DFT results

Task: estimate the r²SCAN result for ScFe₃Co₈Ga₄ (R3̄m, #166).
Answer: density 8.46 g/cm³, energy above competing phases 35 meV/atom, cohesive energy 4.45 eV/atom and states at Fermi level 0.42 per eV per atom

Task: estimate the r²SCAN result for Ti₂ReAl₃ (P6₃/mmc, #194).
Answer: net moment 0.00 μB per atom

Task: estimate the r²SCAN result for the (111) NiSn₂ surface (Fm3̄m, #225) (spin-paired calculation).
Answer: work function 4.33 eV

Task: estimate the r²SCAN+rVV10 result for NdNiGe₃ (Cmmm, #65).
Answer: shear modulus 74 GPa and Young's modulus 181 GPa

Q: What does r²SCAN give for tetragonal Sr₂MgWO₆?
A: The net moment is 0.00 μB per atom.

Q: What does r²SCAN give for BaMn₂O₃ (Immm, #71)?
A: The density is 5.79 g/cm³ and the energy above competing phases is 15 meV/atom.

Q: What does r²SCAN give for the (011) surface of Y3MgN (Imma)?
A: The surface energy is 1.39 J/m².

Task: estimate the r²SCAN+rVV10 result for LiB₆C (Amm2, #38).
Answer: shear modulus 194 GPa and Young's modulus 442 GPa

Task: estimate the r²SCAN result for CaCu₂Sn₂ (C2/m, #12).
Answer: energy of formation -0.34 eV per atom

Task: estimate the r²SCAN result for InAl₂P₃ (Cc, #9).
Answer: energy of formation -0.62 eV per atom

Q: What does r²SCAN give for LaRuSi (P4/nmm, #129)?
A: The density is 6.86 g/cm³, the energy above competing phases is -32 meV/atom, the cohesive energy is 5.81 eV/atom and the states at Fermi level is 0.73 per eV per atom.

Task: estimate the r²SCAN result for Fe2Zn3 (I4/mmm).
Answer: shear modulus 46 GPa and Young's modulus 122 GPa

Task: estimate the r²SCAN+rVV10 result for RuVTe3 (P21/m).
Answer: net moment per magnetic atom with spins free to turn 0.00 μB

Task: estimate the r²SCAN result for YMnNi₄ (F4̄3m, #216).
Answer: density 7.70 g/cm³, energy above competing phases 15 meV/atom, cohesive energy 4.64 eV/atom and states at Fermi level 0.82 per eV per atom

Q: What does HSE06 give for InGeS₃ (P3̄1m, #162)?
A: The computed band gap is 2.03 eV.

Task: estimate the r²SCAN result for Tb2Rh9B6 (P6/mmm) (remark: 4f levels left out).
Answer: computed band gap 0.00 eV